First-principles data

SG4 predicts that N3 Nb2 Ta1 (Imm2) has a density of states within about 0.4 eV of the Fermi level of 0.133 states/eV per atom.

GGA-PBEsol predicts that Au7 Mn1 (I4/mmm) has a density of states within about 0.4 eV of the Fermi level of 0.412 states/eV per atom and a largest spin moment on one atom of 4.224 μB.

optB88-vdW gives a neutral Hg vacancy (V_Hg) in Hg1 P1 Pd5 (P4/mmm) (28-atom cell) a density of states within about 0.4 eV of the Fermi level of 0.537 states/eV per atom.

HISS predicts that a substitutional Sb impurity at the Ge site (Sb_Ge) (site 1 of 3) in Cu3 Ge4 La2 Mn1 (C222) (1 in 12) has a density of states within about 0.4 eV of the Fermi level of 0.195 states/eV per atom, a spin polarisation near the Fermi level of 25.80 %, a net spin moment of the cell of 12.7 μB and a largest spin moment on one atom of 4.329 μB.

GGA-PBEsol gives Pt substituting for Ni (4-fold site) in Ni5B3 (Fmmm) (1 in 20) a density of states within about 0.4 eV of the Fermi level of 0.517 states/eV per atom.

r²SCAN gives PdNi7Ge4 (Pm) a density of states within about 0.4 eV of the Fermi level of 0.435 states/eV per atom.

HSE12s predicts that C1 N1 Ti2 (P-1) has a density of states within about 0.4 eV of the Fermi level of 0.244 states/eV per atom.

vdW-DF3-opt2 predicts that Sb substituting for Si in Hf3IrAl3Si2 (P31m) (1 in 6) has a density of states within about 0.4 eV of the Fermi level of 0.615 states/eV per atom.

r²SCAN gives a substitutional Ag impurity at the Ir site (Ag_Ir) (next to 12 Ir) in Ir7 Nb1 (Fm-3m) (1 in 28) a density of states within about 0.4 eV of the Fermi level of 0.690 states/eV per atom.

r2SCAN+rVV10 gives a substitutional Sc impurity at the Hf site (Sc_Hf) in B4 Hf1 Ta1 (P6/mmm) (1 in 4) a density of states within about 0.4 eV of the Fermi level of 0.196 states/eV per atom.

HSE06 predicts that a neutral O vacancy (V_O) (site 2 of 3) in Ni1 O6 Pb1 Tl2 (C2) (30-atom cell) has a density of states within about 0.4 eV of the Fermi level of 0.007 states/eV per atom, a net spin moment of the cell of 2 μB and a largest spin moment on one atom of 1.652 μB.

HISS predicts that C3 Ge5 Si5 Sn3 (Pm) has a density of states within about 0.4 eV of the Fermi level of 0.037 states/eV per atom.

rVV10 gives a neutral F interstitial in TiMo3Te8 (Pmm2) (24-atom cell) a density of states within about 0.4 eV of the Fermi level of 0.394 states/eV per atom.

r2SCAN+D3(BJ) gives a neutral Cu-on-S antisite in CuS2 (R-3m) (24-atom cell) a density of states within about 0.4 eV of the Fermi level of 0.383 states/eV per atom.

GGA-PBEsol gives a substitutional B impurity at the C site (B_C) (site 2 of 2) in C1 Mo1 N1 Ta1 (P3m1) (25% B) a density of states within about 0.4 eV of the Fermi level of 0.422 states/eV per atom.

GGA-PBEsol predicts that La1 Lu3 Ni4 Sn2 (Amm2) has a density of states within about 0.4 eV of the Fermi level of 0.608 states/eV per atom and an energy of mixing from La2Ni2Sn and Lu2Ni2Sn in the P4/mbm structure of 15.87 meV/atom.

LDA predicts that Ni2 Sc1 Ti1 (P4/mmm) has a density of states within about 0.4 eV of the Fermi level of 0.989 states/eV per atom.

vdW-DF3-opt1 predicts that Pt3 Zr5 (P-4m2) has a density of states within about 0.4 eV of the Fermi level of 0.820 states/eV per atom.

OFR2 gives Mo2 Ni3 Pt6 W1 (Cmmm) a density of states within about 0.4 eV of the Fermi level of 1.132 states/eV per atom.

GGA-PBEsol gives full-Heusler TiMn2Al a density of states within about 0.4 eV of the Fermi level of 0.723 states/eV per atom, a spin polarisation near the Fermi level of -74.99 % and a largest spin moment on one atom of 1.762 μB.

r²SCAN predicts that As3 Ca2 Cu4 Ge1 (C222) has a density of states within about 0.4 eV of the Fermi level of 0.273 states/eV per atom.

HSE06 gives a substitutional Ge impurity at the Sb site (Ge_Sb) (9-fold site) in Ca1 Co6 Sb4 (P-6m2) (1 in 12) a density of states within about 0.4 eV of the Fermi level of 0.208 states/eV per atom and a spin polarisation near the Fermi level of 31.32 %.

GGA-PBEsol gives Zr4Ti2NbBi (Amm2) a density of states within about 0.4 eV of the Fermi level of 1.196 states/eV per atom, a shear modulus (Hill average) of 25.30 GPa, a Young's modulus (Hill average) of 70.39 GPa, a highest zone-centre vibration of the computed cell of 219.4 cm⁻¹, an energy of mixing from Ti6NbBi and Zr6NbBi in the Amm2 structure of 13.83 meV/atom and a Poisson's ratio (Hill average) of 0.391.

GGA-PBEsol predicts that neutral antisite Al on the In sublattice (Al_In) in Al1 In1 N1 Sb1 (P3m1) (36-atom cell) has a density of states within about 0.4 eV of the Fermi level of 0.258 states/eV per atom.